Simulation summary

DFT (r2SCAN) gives interstitial B in α-quartz GeO2 (P3121) a boron Bader net charge at a total defect charge of +3 of 2.44 e and a boron Bader net charge at a total defect charge of -1 of 1.79 e.
DFT (r2SCAN) gives a boron dopant on an indium site (B_In) in bixbyite In2O3 (Wyckoff 24d, CN = 6 (O), d_avg = 2.19 Å) a boron Bader net charge at a total defect charge of +4 of 2.40 e, a boron Bader net charge at a total defect charge of +3 of 2.42 e, a boron Bader net charge at a total defect charge of +2 of 2.41 e and a boron Bader net charge at a total defect charge of 0 of 2.41 e.
DFT (r2SCAN) gives a boron dopant on an aluminum site (B_Al) in ordered Sc0.125Al0.875N (Cm) (ordered alloy, Wyckoff position 4b, coordinated by 4 N at an average distance of 1.89 Å) (remark: this charge state isn't settled) a boron Bader net charge at a total defect charge of +2 of 2.20 e and a boron Bader net charge at a total defect charge of +1 of 2.26 e.
DFT (r2SCAN) gives a boron dopant on an aluminum site (B_Al) in rhombohedral AlF3 a boron Bader net charge at a total defect charge of 0 of 2.54 e and a boron Bader net charge at a total defect charge of -1 of 1.78 e.
r²SCAN+rVV10 gives a neutral B atom on Ga's site in clean (10-10) face of GaN (1.32 nm² surface cell) a Bader charge of the B atom (in the top atomic layer) of 2.22 e, a Bader charge of the B atom (in the second atomic layer) of 2.24 e, a Bader charge of the B atom (in the third atomic layer) of 2.19 e, a Bader charge of the B atom (in the fourth atomic layer) of 2.20 e and a Bader charge of the B atom (in the sixth atomic layer) of 2.20 e.
r²SCAN+rVV10 predicts that B on S's site in Ge4Se3S (P-1) (an ordered alloy) has a boron Bader net charge at a total defect charge of +1 of -0.17 e, a boron Bader net charge at a total defect charge of -1 of -0.59 e, a boron Bader net charge at a total defect charge of -2 of -0.66 e and a boron Bader net charge at a total defect charge of -3 of -0.75 e.
DFT (r2SCAN) gives interstitial boron (B_i) in WO3 (P21/c) (remark: this charge state isn't settled) a boron Bader net charge at a total defect charge of +2 of 2.42 e.
DFT (r2SCAN) predicts that B on Y's site in cubic Y2O3 (Ia-3) (on the 8a site with 6 O neighbours at a mean 2.28 Å) (remark: this charge state isn't settled) has a boron Bader net charge at a total defect charge of -1 of 2.40 e and a boron Bader net charge at a total defect charge of -2 of 2.39 e.
r²SCAN+rVV10 predicts that interstitial boron (B_i) in 1T-HfS2 (P-3m1) (remark: the guest may have taken a host atom's site) has a boron Bader net charge at a total defect charge of +3 of 1.76 e.